Calculated properties

Compound; System; Theory; Remark; Result
Pd-doped Σ9 (221)[1-10] symmetric tilt grain boundary of fcc Cu; 0.77 nm² per solute atom; RPBE; only its sign in r2SCAN was checked against measurements; change in ideal work of separation per segregant atom, Rice-Wang thermodynamic model, segregant remaining at its as-fractured site (negative if embrittling) 0.00 eV
loss of H⁺ from [AsO(OH)2]⁻ to give [AsO2(OH)]²⁻ in aqueous solution; -; PBE0-D3(BJ)/SMD//B3LYP-D4 with 12 explicit outer waters; "the same calculation in ωB97M-V/SMD missed its lab check; the method's mean absolute error on like measurements is 2.2 log units"; pK_a at 25 °C 12.3
β-Ga2O3 (C2/m) with substitutional I_O at a concentration of 1.6×10²¹ cm⁻³ (2.78% of O sites); periodic array of neutral dopants, site beside 3 Ga (1 of them tetrahedral), at the undoped r2SCAN lattice, no spin-orbit coupling; HSE06 on r2SCAN geometries; "not checked against measurements; forms that distort the whole host were lower"; "calculated mean energy of the second-lowest impurity band in the gap (above the valence band edge) 1.11 eV; calculated bottom of the second-lowest impurity band in the gap (above the valence band edge) 1.07 eV; calculated top of the second-lowest impurity band in the gap (above the valence band edge) 1.25 eV; filling of the second-lowest impurity band in the gap 100 %; share on I of the second-lowest impurity band in the gap 48 %; share on I's neighbors of the second-lowest impurity band in the gap 1 %"
elementary step Zn(C2H5)F* + * → Zn(C2H5)* + F* on Rh(111); -; RPBE//rev-vdW-DF2; -; "reaction barrier measured from the adsorbed reactant 0.14 eV; transition-state energy referenced to the vapour-phase reactant -0.18 eV"
the gas-phase dissociative ionization e⁻ + InCl2(NHtBu) → InCl2⁺ + NHtBu + 2 e⁻; -; B2GP-PLYP-D3(BJ)//ωB97X-D3(BJ); not checked against measurements; thermochemical threshold at 0 K 10.90 eV
baddeleyite-type HfO2; substitutional Re impurity at the Hf site (ReHf), spin state with total moment 3 μB for defect charge 0 and 2 μB for defect charge -1; DD-r2SCAN; "the host also self-traps holes; such values missed their lab check"; PL FWHM (0 K, hole capture, initial charge -1) 0.54 eV
amorphous In-Ga-Zn oxide (In:Ga:Zn = 4:1:1); "O atom (bonded to 2 In, 1 Ga and 1 Zn; 3.25 Å from the defect) at interstitial H (charge +1; as a hydroxyl; nearest metals Ga at 2.4 Å, In at 2.6 Å, In at 2.6 Å, In at 2.9 Å and Ga at 3.2 Å)"; r²SCAN; "such values missed their lab check; a learned potential made the glass"; "¹⁷O quadrupole coupling constant (C_Q) -2.10 MHz; quadrupolar asymmetry 0.56"
the reaction PtF2* + H* → PtF* + HF* on Si-terminated PtSi(011) (axes b < a < c); -; harmonic transition-state theory on RPBE//rev-vdW-DF2; "a lower minimum lies just before the saddle; only an estimate, as no saddle converged; further bonds break past the saddle"; "log₁₀(k_1/s⁻¹), forward step, per site with θ = 1 for each adsorbed reactant, T = 200 °C 3.2; log₁₀(k_1/s⁻¹), forward step, per site with θ = 1 for each adsorbed reactant, T = 300 °C 4.9; log₁₀(k_1/s⁻¹), forward step, per site with θ = 1 for each adsorbed reactant, T = 400 °C 6.1"
ZrSi2/Cl/ZrSi2 stack ((001)-oriented C49 leads, 7.3 Cl atoms/nm²); bottom-to-top order, close-packed directions parallel; r²SCAN; "an idealized interface; a lower structure may exist"; net Bader charge per unit area of the Cl -5.1 e/nm²
amorphous InGaZnO4 (cooled at 3 K/ps); In atom (bonded to 6 O at 2.13 to 2.40 Å), defect-free, quenched sample 1; r²SCAN; "such values missed their lab check, which had only other elements; a learned potential made the glass"; "¹¹⁵In NQCC (C_Q) 155 MHz; quadrupolar asymmetry 0.52"
bare Mo(100) following sulfur adsorption, 15.2 × 10¹⁴ cm⁻² S added; surface unit cell of 0.79 nm²; r2SCAN+rVV10; "a rebuilt layer, which a real surface needn't reach; r2SCAN+rVV10's magnetism here may be an artefact; this method missed its lab check on level shifts"; "work function (WF) 5.27 eV; work function change relative to the unmodified surface 1.12 eV"
dried amorphous SiO2, with strained, exposed Si and 1.4 free OH per nm²; reaction GeH4 → GeH3* + H* (opening one of the surface's Si-O bonds), 1.45 nm² cell, gas at 10 Pa; transition-state theory on r2SCAN+rVV10; "this method missed its lab check on sticking probabilities; one patch of a glass that a learned potential made; the product can fall back, so it assumes a further step that takes 1 s; the slab has a lower form"; "log10 of the net rate per site in s⁻¹ at 150 °C, ignoring competing reactions -3.2; log10 of the net rate per site in s⁻¹ at 250 °C, ignoring competing reactions -3.1; log10 of the net rate per site in s⁻¹ at 350 °C, ignoring competing reactions -4.5; log10 of the net rate per site in s⁻¹ at 450 °C, ignoring competing reactions -5.5"
aq. H2O2 oxidation of InCl2(H2O)-PH2 (In-P bond, InP cluster model); 1 M etchant, +3 explicit H2O, multi-step oxidation; PBE0-D3(BJ)/SMD//B3LYP-D4; "this method missed its lab check; includes the metal's uptake of water; the metal may hold too few waters"; "ΔG of the reactant complex vs. separated reactants (25 °C) 8.0 kJ/mol; Gibbs free energy of the first transition state (H transfer) relative to the separated reactants at 25 °C 76.2 kJ/mol; Gibbs energy of the first intermediate relative to the separated reactants (with the bond whole and no new group other than water on the metal, 25 °C) 43.3 kJ/mol; ΔG(TS2, In–O formation + H transfer) vs. separated reactants at 25 °C 86.2 kJ/mol; relative free energy of the bond-intact second intermediate bearing a new non-aqua ligand on the metal (25 °C, sum of isolated reactants set to zero) 38.4 kJ/mol; Gibbs energy of the third transition state relative to the separated reactants (P-O forms, In-P breaks and O-O breaks, 25 °C) 104.7 kJ/mol"
Ru(C2H5)(CO)* fragmentation step giving Ru(C2H5)* + CO* on an Ru(10-11) slab; -; harmonic transition-state theory on optB88-vdW//rev-vdW-DF2; the same calculation in rev-vdW-DF2 missed its lab check on barriers; "log10 k_fwd (s⁻¹) at 200 °C 13.0; log10 k_fwd (s⁻¹) at 300 °C 13.1; log10 k_fwd (s⁻¹) at 400 °C 13.1; log₁₀(k_−1/s⁻¹), reverse step, per site with θ = 1 for each reacting adsorbate, T = 300 °C 8.9"
Si-I; C–H complex (C_Si–H_i), global-minimum configuration found for each charge state; HSE06; -; "(+1/0) charge transition level above the VBM at -1.5% hydrostatic volume change 0.221 eV; (+1/0) charge transition level above the VBM at +1.5% hydrostatic volume change 0.229 eV; charge transition level ε(+1/0) relative to the VBM at -2% biaxial strain in the (001) plane, most favorable defect orientation 0.128 eV; charge transition level ε(+1/0) relative to the VBM at +2% biaxial strain in the (001) plane, most favorable defect orientation 0.068 eV; ε(+1/0) − E_VBM for the lowest-energy orientation under [110] uniaxial stress at -1% strain 0.135 eV; ε(+1/0) − E_VBM for the lowest-energy orientation under [110] uniaxial stress at +1% strain 0.175 eV"
gas-phase reaction RuO4 + SiCl(OSiH3)3 → RuO3(OSi(OSiH3)3)Cl; "second reactant: a molecular model of a chloride; surface modeled: silica"; PW6B95-D3(BJ)//ωB97X-D3(BJ); "not checked against measurements; a species has a lower, rearranged form"; enthalpy change from reactants to products at 298 K 76.1 kJ/mol
an isolated pair of neutral O and S atoms; lowest electronic state found, relative to the separate atoms; scalar-relativistic CCSD(T); not checked against measurements; "interatomic potential at 0.8 Å 66.29 eV; interatomic potential at 0.9 Å 33.02 eV; interatomic potential at 1 Å 14.34 eV; interatomic potential at 1.1 Å 4.091 eV; interatomic potential at 1.2 Å -1.333 eV; interatomic potential at 1.3 Å -3.993 eV"
Ti-terminated C49 TiSi2(010) / 8 O atoms per nm² / Si2-terminated C49 TiSi2(010) junction; bottom-to-top order, close-packed directions parallel; r²SCAN; "an idealized interface; a lower structure may exist"; "mean Bader partial charge of O in the interlayer -1.45 e; shortest oxygen-silicon distance 1.67 Å; shortest oxygen-titanium distance 1.89 Å"
first transition state in the aqueous cleavage of the Si-O bond of Si(OSiH3)2(CH3)-OSiH3 (a cluster model of a low-k organosilicate) by water (helped by H2SO4); "3 further explicit waters, etchant at 1 mol/L, its parts already together, associative path; at this point: Si-O forms and 2 H transfers"; B3LYP-D4/C-PCM; -; "Si–O(leaving group) distance 1.860 Å; imaginary frequency magnitude 511 1/cm; silicon–oxygen separation along the forming bond 1.936 Å; angle of the bond being formed to the leaving-group bond 175 deg"
SiMe3Cl adsorbed on TiN(111), with a full layer of O in the places of the next N; intact molecule, surface coverage 1.08 nm^-2; r2SCAN+rVV10; an idealized termination; "deformation energy of the surface 0.00 eV; E(adsorbate in adsorbed geometry) − E(relaxed free adsorbate) 0.00 eV; interaction term of the adsorption energy, with adsorbate and surface in their deformed geometries -0.39 eV; nonlocal correlation contribution to the adsorption energy (dispersion) -0.33 eV"
organosilicate glass (SiCOH) with two methyl groups to three Si (modelled as Si27C18O45H54); reaction Si-CH3 + HCl → Si-Cl + CH4 of one molecule with one Si-CH3 bond, lowest found in a search over such bonds; rev-vdW-DF2 on r2SCAN+rVV10 geometries; "the same calculation in r2SCAN+rVV10 missed its lab check on reaction energies; the glass is a bond-switching model"; reaction energy (relative to the gas-phase molecule and pristine glass, by-product in the gas phase, negative if exothermic) -1.06 eV
c-In2O3; Zn interstitial (Zn_i); r2SCAN with HSE06 band edges + a hydrogenic model with r2SCAN's band mass; "a lower state may be missing; the host's gap may be too narrow"; "(+2/+1) defect level above the top of the valence band 2.50 eV; (+2/+1) defect level below the bottom of the conduction band 0.10 eV; (+1/0) defect level above the top of the valence band 2.58 eV; (+1/0) defect level below the bottom of the conduction band 0.03 eV"
polar orthorhombic (Pca21) HfO2 with Ti on 6.25% of the cation sites; (111) film at -1% biaxial strain, one quasi-random Hf30Ti2O64 cell, uniform polarization reversal through the tetragonal structure; GGA-PBEsol; "not checked against measurements; the tetragonal structure is distorted"; "polarization reversal barrier 71.8 meV per formula unit; end-point energy difference of the switching path (final minus initial) at fixed dopant arrangement 0.2 meV per formula unit; switched charge density along c divided by two (P_s) 56.9 μC cm⁻²"
gas-phase DEA reaction MoS3 + e⁻ → MoS2 + S⁻; -; r2SCAN-D4//ωB97X-D3(BJ); not checked against measurements; thermochemical threshold at 0 K 2.25 eV